When C2Mn3PtV2 (No. 8) is calculated with r2SCAN (remark: doubtful), the average nearest-neighbor distance around V (CN = 2) is 2.162 angstrom and the average nearest-neighbor distance around Mn (CN = 2) is 2.049 angstrom.
When VFe3Mn2Ge2N2 (Fmm2) is calculated with PBEsol (remark: doubtful), the average nearest-neighbor distance around V (CN = 2) is 1.955 angstrom.
When NVZr3 (No. 12) is calculated with r2SCAN, the average nearest-neighbor distance around V (CN = 2) is 1.974 angstrom.